Simulation summary

Ga2Ni3Sc in P6_3/mmc
functional: HSE
remark: doubtful: it includes the strain energy of another functional's geometry
formation energy: -0.60 eV atom⁻¹

Ag2GeTe3 in Cc
functional: HSE
calculated E_gap: 0.42 eV
measured: Ag2GeTe3 (phase not stated): band gap 0.25 eV (existence of the compound disputed)

ZnRu2La5 in Fmmm
functional: r²SCAN
a-axis lattice constant: 11.26 Å
length of lattice vector b: 11.26 Å
c-axis lattice parameter: 14.03 Å

Pt2Pd4B in Fddd, neutral Pd vacancy, 28-atom cell, from the pure elements
functional: r²SCAN+SOC
remark: doubtful: it includes the strain energy of another functional's geometry
formation enthalpy: 1.26 eV

Ni2Ca2Ge(100) surface in C2/c, 8.9 Å thick film
functional: GGA-PBEsol
remark: doubtful
density of states within about 0.2 eV of the Fermi energy: 0.622 states/eV per atom

CaTaPd6 in P4/mmm
functional: r²SCAN+SOC
remark: doubtful
density of states within about 0.4 eV of the Fermi energy: 0.254 states/eV per atom

MoKPO5Cl(100) surface in P4/nmm, 12.9 Å thick film
functional: HISS
VBM depth below vacuum: 7.58 eV

MgBaO2(100) surface in P4/nmm, 7.8 Å thick film
functional: r²SCAN+D4
calculated E_gap: 3.17 eV

monoclinic wolframite-type WCuO4(010) surface in P2/c, 11.0 Å thick film
functional: HSEsol
remark: not the ground state; doubtful: it includes the strain energy of another functional's geometry
E_surf: 1.07 J/m^2

In4Sc2Te5S3 in Pm
functional: rev-vdW-DF2
remark: doubtful: the cell and its end members may not have kept one structure
mixing enthalpy with respect to R-3m ScIn2Te4 and R-3m ScIn2S4: 14.30 meV per atom

Pt4Ni5 in I4/mmm
functional: PBEsol+DMFT
calculated E_gap: 0.00 eV

AlAuTa2(100) surface in I4/mmm, 5.8 Å thick film
functional: GGA-PBEsol
E_surf: 2.47 J/m^2